DFT (PBEsol) predicts that tetragonal ordered Sc₀.₇₅In₀.₂₅N (#123) (uniaxial [100] strain of -1%) has a calculated Eg^dir of 0.175 eV.
DFT (PBEsol) gives Sc2LuAlO6 (P-6m2) a calculated Eg^dir of 3.535 eV.
GW (G0W0@LDA) predicts that trigonal K₂PtC₂ (#164) has a calculated Eg^dir of 1.752 eV.
HSE06 hybrid DFT predicts that RbCSeF3 (P21/c) has a calculated Eg^dir of 4.861 eV.
revTPSS predicts that tetragonal NaBiZr₂O₆ (#99) has a calculated Eg^dir of 2.863 eV.
HSE06@PBE predicts that tetragonal HfSnO₄ (#88) (at p = 8 GPa) has a calculated Eg^dir of 5.148 eV.
HSE06@PBE predicts that monoclinic ordered In₀.₁₂₅Ga₀.₈₇₅P₀.₆₂₅As₀.₃₇₅ (#8) (+2% [010] uniaxial strain, lateral dimensions fixed) (remark: doubtful: the k-mesh, or the interpolation on it, may be too coarse) has a calculated Eg^dir of 1.348 eV.
HSE06@PBE predicts that monoclinic ordered Si₀.₂₅Ge₀.₇₅O₂ (#5) has a calculated Eg^dir of 5.504 eV.